Computed values

At the HSE06@PBE level, the (11-20) surface of wurtzite ZnTe (P63mc) (6.4 Å film) shows an ionization potential of 5.94 eV. Measurements on ZnTe (phase not stated) find an ionisation energy of 5.76 eV (photothreshold).
According to DFT-HSE06, a neutral Bi antisite on the Sb site (Bi<sub>Sb</sub>) in a sheet of BiSbSeTe<sub>2</sub> (20-atom cell) has an ionization potential of 5.58 eV.